When Sc4SbP2S [Cmmm] is calculated with r2SCAN meta-GGA, the B_0 is 93 GPa.
We ran PET-OMAD-S (machine-learned potential) on Pt₂Ag₇ [#189] and found that its B_0 is 138 GPa.
We ran rVV10 on YHSe₂ [#11] and found that its B_0 is 27 GPa.
We ran GGA-PBEsol on MnFeGe [Pnma] and found that its B_0 is 171 GPa.
When Ca₃Cu₇Zn₂ [#166] is calculated with MACE-MPA-0 (machine-learned potential), the B_0 is 64 GPa.
When Zn₂CdO₃ [#36] is calculated with CHGNet 0.3.0 (machine-learned potential), the B_0 is 111 GPa.
When SrCoRuGe₂ [#119] is calculated with PET-OMat-S (machine-learned potential), the B_0 is 74 GPa.
We ran r2SCAN meta-GGA on Cd2OSe [I-42d] and found that its B_0 is 75 GPa.
When Ca₅PdAu₄ [#123] is calculated with GGA-PBEsol, the B_0 is 59 GPa.
We ran PET-OMat-S (machine-learned potential) on Y₆In₅Ga [#65] and found that its B_0 is 59 GPa.
When Ta₃Au₂ [#139] is calculated with EAM (force field) (remark: doubtful: it relaxed to a cell whose proportions differ from the given one's by over 8%), the B_0 is 159 GPa.
When Fe10CoNi [P-1] is calculated with r2SCAN meta-GGA, the B_0 is 192 GPa.
When YZr₂Zn [#99] is calculated with PET-OMat-S (machine-learned potential), the B_0 is 67 GPa.
We ran PET-OMAD-S (machine-learned potential) on Ti₃MoC₃ [#63] and found that its B_0 is 231 GPa.
We ran MACE-MPA-0 (machine-learned potential) on NaLi₄NBr₂ [#166] and found that its B_0 is 36 GPa.
We ran GGA-PBEsol on BaIr₂ [#212] and found that its B_0 is 106 GPa.
When PtNi₂Cu₃ [#187] is calculated with EAM (force field), the B_0 is 140 GPa.
We ran PET-OMat-S (machine-learned potential) on MnNiZn3Cd3 [Amm2] and found that its B_0 is 48 GPa.
When Sc₃Sb₂S [#164] is calculated with GGA-PBEsol, the B_0 is 81 GPa.
We ran GGA-PBEsol on Fr₂HgF₂Cl₂ [#139] and found that its B_0 is 19 GPa.
When Zn6Te5S [P31m] is calculated with Stillinger-Weber (force field), the B_0 is 66 GPa.
When YScO3 [Pnma] is calculated with GGA-PBEsol, the B_0 is 176 GPa.
When BaMnCoP2 [I-4m2] is calculated with GGA-PBEsol, the B_0 is 97 GPa.
We ran rigid-ion Morse (force field) on MgZnSiO₄ [#74] and found that its B_0 is 176 GPa.
We ran SevenNet-l3i5 (machine-learned potential) on SrMg2O3 [Immm] and found that its B_0 is 108 GPa.
We ran PET-OMat-S (machine-learned potential) on Ca₂MnV₂O₈ [#12] and found that its B_0 is 122 GPa.
We ran MACE-MPA-0 (machine-learned potential) on CuAgB₂S₄ [#82] and found that its B_0 is 99 GPa.
We ran SevenNet-l3i5 (machine-learned potential) on Mn₂PtAg [#22] and found that its B_0 is 134 GPa.
We ran GGA-PBEsol on Sc2Rh4Pt2B [I4/mmm] and found that its B_0 is 224 GPa.
When Rb₂Ga₂Se₃S [#1] is calculated with PET-MAD-S 1.6 (machine-learned potential), the B_0 is 16 GPa.
We ran SevenNet-0+D3(BJ) (machine-learned potential) on HfTiB₄ [#119] and found that its B_0 is 270 GPa.
When AlSCl [#156] is calculated with rev-vdW-DF2, the B_0 is 28 GPa.